Sc5In3N8 (Amm2), V_Sc⁰ defect (site 3 of 3), 32-atom supercell / r2SCAN0 (remark: doubtful: the cells may be in different spin or electronic states, so their differences needn't come from the stated change) / calculated largest gap near E_F 2.297 eV / cell spin magnetic moment 1 Bohr magnetons / max. atomic spin moment m_s 0.357 Bohr magnetons
BaPd2Ga(11-20) slab (R-3m), d_slab = 4.4 Å / HSEsol+SOC / workfunction 3.62 eV
CaYPt4In2 (P-6m2) / PBEsol / E_form -0.83 eV atom⁻¹
LaPd8Cu4 (C2/m), Cd substituting for Pd (12-fold site), 1 in 16 / HSE06 / density of states within about 0.4 eV of the Fermi energy 0.246 states/eV per atom
B2 PdCu (Pm-3m), As substituting for Pd, 1 in 16 / HISS (remark: doubtful) / density of states within about 0.4 eV of the Fermi energy 0.185 states/eV per atom
InGa6P7 (P1), V_Ga⁰ defect (site 2 of 3), 28-atom supercell / r2SCAN (remark: doubtful: the moment doesn't fit the electron count, so bands are partly filled on this k-mesh) / cell spin magnetic moment 1.667 Bohr magnetons / max. atomic spin moment m_s 0.398 Bohr magnetons
K2LiGaF6 (Fm-3m), Sr_K defect, on 1 of 6 sublattice sites / r2SCAN+D3(BJ)-ATM / cell spin magnetic moment 1 Bohr magnetons / max. atomic spin moment m_s 0.321 Bohr magnetons
I (P2/c), neutral Xe interstitial, 32-atom cell / rVV10 / maximum change in position of a host atom 3.032 Å
Ni5Ge, (100) film, about 11 Å thick, with Co for the outermost Ni / r2SCAN (remark: doubtful) / workfunction 4.34 eV
La3Li3Bi4 (I-43d) / r2SCAN / E_form -0.90 eV atom⁻¹
RaSr2F6(100) slab (I4/mmm), d_slab = 8.4 Å / HLE16 / E_vac − E_VBM 8.08 eV
ScNb2Si2 (P4/mbm) / HSE06 / density of states within about 0.4 eV of the Fermi energy 0.336 states/eV per atom
ScNi2Ge3 (Fmmm), Co_Ni defect (5-fold site), on 1 of 8 sublattice sites / HSE06 / density of states within about 0.4 eV of the Fermi energy 0.387 states/eV per atom
CuAlF6 (R-3), (11-20) surface, 9.7 Å film / HSE06 / CBM depth below vacuum 9.29 eV
Mg3Zn8Ga (Cm), V_Zn⁰ defect (site 5 of 6), 36-atom supercell / PBEsol / density of states within about 0.4 eV of the Fermi energy 0.293 states/eV per atom
MgCe6Sn (P4/mmm) / PBEsol / calculated energy band gap 0.00 eV
Ga8AsP3Sb4 (C2/m) / MACE-MPA-0 (machine-learned potential) / E_form -0.02 eV atom⁻¹
Co3Pt3Ni2(100) slab (Immm), d_slab = 7.3 Å / HSE06 / calculated energy band gap 0.00 eV
HgZnS2 (Pmc21), (010) surface, 6.9 Å film / r2SCAN+D3(BJ)-ATM / specific surface energy 0.34 J/m^2
Sr2LaNbN4 (Pmn21), neutral Nb vacancy, 32-atom cell, from the pure elements / HSE06 / ΔE_f 13.45 eV
Nb2Rh3Zn(110) slab (P4/mmm), d_slab = 6.1 Å / HSE06 / calculated energy band gap 0.00 eV
InGa2S4 (Pm) / LDA (remark: doubtful: it includes the strain energy of another functional's geometry) / E_form -0.68 eV atom⁻¹
IrSnSe (P21/c) / HSE06 / calculated energy band gap 0.92 eV
HfRh4Zn2Si (P4/mmm), Al_Si defect, on 1 of 4 sublattice sites / optPBE-vdW / density of states within about 0.4 eV of the Fermi energy 0.238 states/eV per atom
Cr3Si-type V3Ni, Zr_V defect, on 1 of 24 sublattice sites / HSE06 / energy of substitution 0.85 eV
TaNb2VN4 (P-6m2) / r2SCAN+rVV10 / density of states within about 0.4 eV of the Fermi energy 0.138 states/eV per atom
W7Mo (R-3m), V_W⁰ defect (site 1 of 3), 32-atom supercell / HSE06 / density of states within about 0.4 eV of the Fermi energy 0.360 states/eV per atom
Hf4SiN3 (P63/mmc), He_i⁰ defect, 64-atom supercell, referenced to the pure elements / r2SCAN / ΔE_f 3.00 eV
Al2Se5 (Cc) / r2SCAN+D3(BJ) / directionally averaged hole effective mass (harmonic mean) 0.993 m_0
HfSe3 (hafnium triselenide) (P21/m) / HSE06+D3(BJ) / volume per atom 22.2 Å^3/atom
Ta2VO6 (P42/mnm) / r2SCAN+D3(BJ)-ATM (remark: not the ground state) / max. atomic spin moment m_s 2.205 Bohr magnetons
MnC4N6 (manganese dicyanamide) (P42/mnm) / HSE06 (remark: not the ground state) / a-axis lattice constant 7.134 Å / length of lattice vector c 7.483 Å